Computed values

With HSE06 hybrid DFT, we obtain for a 2D sheet of Sn2NBr a theoretical band gap of 0.82 eV. With GFN1-xTB (tight binding), we obtain for W3ReS8 in Pmm2 (remark: doubtful: it relaxed to a cell whose proportions differ from the given one's by over 8%) a theoretical band gap of 0.00 eV. With DFT-LDA, we obtain for dicalcium nitride hydride in P-3m1, #164 (strained +4.5% in shear between [11-20] and [1-100]) a theoretical band gap of 1.55 eV. With PBE0, we obtain for wurtzite aluminium nitride (-1% [0001] uniaxial strain) a theoretical band gap of 6.27 eV. Experiment gives unstrained AlN (wurtzite, P63mc) a band gap of 6.2 eV (298 K).